Calculated properties

crystal	system	method	remark	workfunction [eV]
zirconium tin selenide (ZrSnSe4)	sheet, using the ZrSnS4 cell parameters	PBE	-	5.58
hafnium molybdenum titanium sulfide (Hf2MoTiS8)	sheet	PBE	-	5.74
InSbTe3	sheet, on the lattice of BiSbTe3	RPBE	-	5.04
CuZnPCl	sheet, using the MnZnPCl cell parameters	PBE	doubtful	5.15
WZrS4	sheet	vdW-DF-cx	-	6.06
VSeTe	sheet	PBE	doubtful	4.91
CuAlAsI	sheet	PBE+D3(BJ)	doubtful	4.24
Sb2OSe2	sheet	r2SCAN	-	4.46